{"formula": "AsGeNb2", "sg": "P-6m2", "xc": "r2SCAN meta-GGA", "ρ [g/cm³]": 7.93, "atomisation energy per atom [eV/atom]": 5.37, "DOS(EF) [per eV per atom]": 0.81}
{"formula": "AgO", "sg": "Cccm", "measured": "AgO (P21/c): density 7.4 g/cm³ (pycnometer)", "xc": "r2SCAN meta-GGA", "ρ [g/cm³]": 7.80, "decomposition energy (negative if stable) [meV per atom]": 25, "atomisation energy per atom [eV/atom]": 2.99, "DOS(EF) [per eV per atom]": 0.47}